{"compound": "cubic Laves phase NaAu2", "method": "r2SCAN meta-GGA", "Au 5d orbital occupancy per atom": 9.8, "occupied Au 5d band centre relative to E_F [eV]": -4.49}
{"compound": "La2FeCo3 intermetallic", "space_group": "Cmcm, orthorhombic", "method": "r2SCAN meta-GGA", "La 5d orbital occupancy per atom": 2.7, "occupied La 5d band centre relative to E_F [eV]": -2.11, "La 4f orbital occupancy per atom": 0.2, "occupied La 4f band centre relative to E_F [eV]": -1.40, "Co 3d orbital occupancy per atom": 7.8, "occupied Co 3d band centre relative to E_F [eV]": -2.05}
{"compound": "Ba2LaPt4Sn3 intermetallic", "space_group": "P-4m2, tetragonal", "method": "r2SCAN meta-GGA", "Pt 5d orbital occupancy per atom": 9.1, "occupied Pt 5d band centre relative to E_F [eV]": -3.26, "Sn 5s orbital occupancy per atom": 1.5, "occupied Sn 5s band centre relative to E_F [eV]": -7.63, "Sn 5p orbital occupancy per atom": 3.0, "occupied Sn 5p band centre relative to E_F [eV]": -2.94}
{"compound": "calcium gold aluminum germanide Ca2Au4Al3Ge", "space_group": "P-4m2, tetragonal", "method": "r2SCAN meta-GGA", "Au 5d orbital occupancy per atom": 9.6, "occupied Au 5d band centre relative to E_F [eV]": -5.54, "Al 3p orbital occupancy per atom": 2.6, "occupied Al 3p band centre relative to E_F [eV]": -3.30, "Ge 4s orbital occupancy per atom": 1.6, "occupied Ge 4s band centre relative to E_F [eV]": -8.80}
{"compound": "Sb4O5Br2", "space_group": "P21/c", "method": "r2SCAN meta-GGA", "Sb 5s orbital occupancy per atom": 1.6, "centre of gravity of the occupied Sb 5s states with respect to the top of the valence band [eV]": -6.63, "Sb 5p orbital occupancy per atom": 1.5, "centre of gravity of the occupied Sb 5p states with respect to the top of the valence band [eV]": -4.04, "O 2p orbital occupancy per atom": 5.0, "centre of gravity of the occupied O 2p states with respect to the top of the valence band [eV]": -3.91}
{"compound": "NdPdZn intermetallic", "space_group": "P-62m, hexagonal", "method": "r2SCAN meta-GGA", "Nd 5d orbital occupancy per atom": 2.4, "occupied Nd 5d band centre relative to E_F [eV]": -2.27, "Pd 4d orbital occupancy per atom": 9.4, "occupied Pd 4d band centre relative to E_F [eV]": -3.44, "Zn 3d orbital occupancy per atom": 10, "occupied Zn 3d band centre relative to E_F [eV]": -7.25}
{"compound": "Cr1 O1 P1 Si1", "space_group": "P4/nmm, tetragonal", "method": "r2SCAN meta-GGA", "O 2p orbital occupancy per atom": 5.1, "occupied O 2p band centre relative to E_F [eV]": -5.29}
{"compound": "Ba3AlSn2", "space_group": "Pnma", "method": "r2SCAN meta-GGA", "Sn 5p orbital occupancy per atom": 3.9, "occupied Sn 5p band centre relative to E_F [eV]": -1.40}
{"compound": "NiRhCm2O6", "space_group": "P2_1/c, monoclinic", "method": "r²SCAN+U", "Ni 3d orbital occupancy per atom": 8.2, "occupied Ni 3d band centre relative to E_F [eV]": -3.55, "Rh 4d orbital occupancy per atom": 7.1, "occupied Rh 4d band centre relative to E_F [eV]": -3.17, "per-atom curium 6d orbital population (occupied states)": 1.2, "band center ε_6d − E_F of occupied Cm states [eV]": -4.05}
{"compound": "barium gold aluminum silicide Ba2AuAl6Si4", "space_group": "R-3m, rhombohedral", "method": "r2SCAN meta-GGA", "Ba 5p orbital occupancy per atom": 5.9, "occupied Ba 5p band centre relative to E_F [eV]": -13.71, "Au 5d orbital occupancy per atom": 9.5, "occupied Au 5d band centre relative to E_F [eV]": -6.32, "Al 3p orbital occupancy per atom": 2.1, "occupied Al 3p band centre relative to E_F [eV]": -4.05}
{"compound": "BaGa2Sn2 intermetallic", "space_group": "I4/mmm, tetragonal", "method": "r2SCAN meta-GGA", "Sn 5s orbital occupancy per atom": 1.3, "occupied Sn 5s band centre relative to E_F [eV]": -7.90, "Sn 5p orbital occupancy per atom": 2.8, "occupied Sn 5p band centre relative to E_F [eV]": -3.37}
{"compound": "lithium lead tin iodide Li2PbSnI6", "space_group": "R3, rhombohedral", "method": "r²SCAN+rVV10", "Pb 6s orbital occupancy per atom": 2.0, "centre of gravity of the occupied Pb 6s states with respect to the top of the valence band [eV]": -7.41, "Pb 6p orbital occupancy per atom": 1.6, "Sn 5s orbital occupancy per atom": 2.0, "centre of gravity of the occupied Sn 5s states with respect to the top of the valence band [eV]": -5.41, "Sn 5p orbital occupancy per atom": 1.7}
{"compound": "cesium lead cerium selenide Cs2PbCe2Se6", "space_group": "C2/m, monoclinic", "method": "r²SCAN+rVV10", "Ce 4f orbital occupancy per atom": 1.0, "centre of gravity of the occupied Ce 4f states with respect to the top of the valence band [eV]": -0.68, "Se 4p orbital occupancy per atom": 4.6, "centre of gravity of the occupied Se 4p states with respect to the top of the valence band [eV]": -1.36}
{"compound": "SrIn2(P2O7)2", "space_group": "C2/c", "method": "r2SCAN meta-GGA", "In 5s orbital occupancy per atom": 0.5, "centre of gravity of the occupied In 5s states with respect to the top of the valence band [eV]": -6.29, "In 5p orbital occupancy per atom": 0.7, "centre of gravity of the occupied In 5p states with respect to the top of the valence band [eV]": -4.64, "P 3p orbital occupancy per atom": 1.1, "centre of gravity of the occupied P 3p states with respect to the top of the valence band [eV]": -5.15}
{"compound": "LiFeW2O8", "space_group": "C2/c", "method": "r²SCAN+U", "Fe 3d orbital occupancy per atom": 5.6, "centre of gravity of the occupied Fe 3d states with respect to the top of the valence band [eV]": -5.64, "W 5d orbital occupancy per atom": 3.0, "centre of gravity of the occupied W 5d states with respect to the top of the valence band [eV]": -4.07, "O 2p orbital occupancy per atom": 4.9, "centre of gravity of the occupied O 2p states with respect to the top of the valence band [eV]": -2.49}
{"compound": "ordered V2In0.5Al0.5", "space_group": "P4/mmm, tetragonal", "method": "r2SCAN meta-GGA", "Al 3p orbital occupancy per atom": 2.5, "occupied Al 3p band centre relative to E_F [eV]": -2.72}
{"compound": "potassium americium tantalum phosphide K5AmTaP4", "space_group": "Cc, monoclinic", "method": "r²SCAN+rVV10", "K 3p orbital occupancy per atom": 6.0, "centre of gravity of the occupied K 3p states with respect to the top of the valence band [eV]": -15.26, "Am 6d orbital occupancy per atom": 1.7, "Am 5f orbital occupancy per atom": 6.9, "centre of gravity of the occupied Am 5f states with respect to the top of the valence band [eV]": -0.20, "Ta 5d orbital occupancy per atom": 3.8}
{"compound": "cesium cerium plutonium sulfide Cs2Ce2PuS6", "space_group": "C2/m, monoclinic", "method": "r²SCAN+rVV10", "Pu 5f orbital occupancy per atom": 5.2, "occupied Pu 5f band centre relative to E_F [eV]": -0.77, "S 3p orbital occupancy per atom": 4.7, "occupied S 3p band centre relative to E_F [eV]": -2.49}
{"compound": "Na2PaTaN4", "space_group": "P2/m", "method": "r2SCAN meta-GGA", "Pa 6d orbital occupancy per atom": 1.9, "centre of gravity of the occupied Pa 6d states with respect to the top of the valence band [eV]": -3.68, "Pa 5f orbital occupancy per atom": 1.6, "centre of gravity of the occupied Pa 5f states with respect to the top of the valence band [eV]": -2.08, "Ta 5d orbital occupancy per atom": 2.6, "centre of gravity of the occupied Ta 5d states with respect to the top of the valence band [eV]": -3.68}
{"compound": "CsNp2O7", "space_group": "Pm", "method": "r²SCAN+U", "O 2p orbital occupancy per atom": 4.4, "centre of gravity of the occupied O 2p states with respect to the top of the valence band [eV]": -2.32}
{"compound": "Sc2Ni2Sn intermetallic", "space_group": "P4/mbm, tetragonal", "method": "r2SCAN meta-GGA", "Sc 3d orbital occupancy per atom": 1.9, "occupied Sc 3d band centre relative to E_F [eV]": -2.15, "Ni 3d orbital occupancy per atom": 8.9, "occupied Ni 3d band centre relative to E_F [eV]": -1.92, "Sn 5s orbital occupancy per atom": 1.4, "occupied Sn 5s band centre relative to E_F [eV]": -8.04}
{"compound": "SrSO4", "space_group": "Cmcm", "method": "r2SCAN meta-GGA", "S 3p orbital occupancy per atom": 1.2, "centre of gravity of the occupied S 3p states with respect to the top of the valence band [eV]": -5.90, "O 2p orbital occupancy per atom": 4.9, "centre of gravity of the occupied O 2p states with respect to the top of the valence band [eV]": -2.59}
{"compound": "potassium bismuth oxide K3BiO3", "space_group": "I-43m, cubic", "method": "r2SCAN meta-GGA", "O 2p orbital occupancy per atom": 5.1, "centre of gravity of the occupied O 2p states with respect to the top of the valence band [eV]": -1.13}
{"compound": "ordered Ta0.75Nb0.25", "space_group": "P4/mmm, tetragonal", "method": "r2SCAN meta-GGA", "Ta 5d orbital occupancy per atom": 4.0, "occupied Ta 5d band centre relative to E_F [eV]": -1.68, "Nb 4d orbital occupancy per atom": 4.3, "occupied Nb 4d band centre relative to E_F [eV]": -1.71}
{"compound": "cesium titanium tantalum oxide Cs2TiTa6O18", "space_group": "P-3m1, trigonal", "method": "r2SCAN meta-GGA", "Cs 5p orbital occupancy per atom": 6.0, "centre of gravity of the occupied Cs 5p states with respect to the top of the valence band [eV]": -6.15, "Ti 3d orbital occupancy per atom": 1.9, "centre of gravity of the occupied Ti 3d states with respect to the top of the valence band [eV]": -3.07, "Ta 5d orbital occupancy per atom": 2.3, "centre of gravity of the occupied Ta 5d states with respect to the top of the valence band [eV]": -3.49}
{"compound": "C8H12Cl6N4O2Re", "space_group": "P2_1/c, monoclinic", "method": "r²SCAN+rVV10", "Re 5d orbital occupancy per atom": 4.9, "centre of gravity of the occupied Re 5d states with respect to the top of the valence band [eV]": -2.92, "C 2p orbital occupancy per atom": 2.3, "centre of gravity of the occupied C 2p states with respect to the top of the valence band [eV]": -6.25, "O 2p orbital occupancy per atom": 5.0, "centre of gravity of the occupied O 2p states with respect to the top of the valence band [eV]": -5.00}
{"compound": "lithium iron oxide LiFe3O4", "space_group": "P-1, triclinic", "method": "r²SCAN+U", "Fe 3d orbital occupancy per atom": 6.0, "centre of gravity of the occupied Fe 3d states with respect to the top of the valence band [eV]": -4.84, "O 2p orbital occupancy per atom": 5.3, "centre of gravity of the occupied O 2p states with respect to the top of the valence band [eV]": -4.35}
{"compound": "C13H10ClNO3S", "space_group": "P-1, triclinic", "method": "r²SCAN+rVV10", "N 2p orbital occupancy per atom": 3.8, "centre of gravity of the occupied N 2p states with respect to the top of the valence band [eV]": -5.39, "S 3p orbital occupancy per atom": 1.5, "centre of gravity of the occupied S 3p states with respect to the top of the valence band [eV]": -7.40, "Cl 3p orbital occupancy per atom": 5.1, "centre of gravity of the occupied Cl 3p states with respect to the top of the valence band [eV]": -2.78}
{"compound": "manganese hafnium selenide MnHf3Se8", "space_group": "R-3m, rhombohedral", "method": "r²SCAN+rVV10", "Mn 3d orbital occupancy per atom": 5.3, "occupied Mn 3d band centre relative to E_F [eV]": -3.46, "Hf 5d orbital occupancy per atom": 2.7, "Se 4p orbital occupancy per atom": 4.5, "occupied Se 4p band centre relative to E_F [eV]": -2.60}
{"compound": "Sr5IrAg", "space_group": "C2/c", "method": "r2SCAN meta-GGA", "Ir 5d orbital occupancy per atom": 9.0, "occupied Ir 5d band centre relative to E_F [eV]": -1.81, "Ag 4d orbital occupancy per atom": 9.9, "occupied Ag 4d band centre relative to E_F [eV]": -4.96}
{"compound": "LaNi2Zn", "space_group": "R-3m", "method": "r2SCAN meta-GGA", "Zn 3d orbital occupancy per atom": 9.9, "occupied Zn 3d band centre relative to E_F [eV]": -7.32}
{"compound": "Cu(NO3)2·6H2O", "space_group": "P-1, triclinic", "method": "r²SCAN+U+rVV10", "O 2p orbital occupancy per atom": 4.8, "centre of gravity of the occupied O 2p states with respect to the top of the valence band [eV]": -3.72}